According to HSE06 (relaxed in HSE06), an O vacancy in amorphous In-Sn-Zn oxide (In:Sn:Zn = 4:1:1) (20 sampled sites that can trap electrons, Fermi level at the conduction band minimum) (remark: a learned potential made the glass; not checked against measurements) has a proportion of sites with equilibrium charge state +2 of 95 % and a proportion of sites with equilibrium charge state 0 of 5 %.
At the DD-PBE0 level, V_O in amorphous In-Si-O (In:Si = 14:1 at. ratio) (19 sampled sites that can trap electrons, Fermi level at the conduction band minimum) (remark: a learned potential made the glass; not checked against measurements) shows a proportion of sites with equilibrium charge state +2 of 89 % and a proportion of sites with equilibrium charge state 0 of 11 %.